compound  symmetry  system  theory  calculated electronic band gap [eV]
GaScO3  R-3c  on the lattice of InScO3  r2SCANh  3.84